Calculated properties

amorphous InGaZnO4 with a low mass density of 5.24 g cm⁻³, O atom (bonded to 1 In and 2 Zn; 3.00 Å from the defect) at an O vacancy (charge +2; the missing O was bonded to 1 In and 2 Ga; nearest metals Ga at 1.9 Å, Ga at 2.0 Å, In at 2.6 Å, In at 3.0 Å and Zn at 3.5 Å) | r²SCAN (remark: not checked against measurements; a learned potential made the glass; without the cell's charged background, about 0.2 eV higher per unit of positive charge; with the core hole its sign may differ) | ΔEB(O 1s, initial state) with respect to the pristine-film O average 0.06 eV | O 1s binding energy shift without final-state effects, relative to the same atom in the absence of the defect 0.28 eV